Calculated properties

PET-OMAD-S (machine-learned potential) run on CoNiSi4 in R-3m, -2.4% biaxial strain parallel to (11-20) finished: mean atomic volume = 12.3 A^3/atom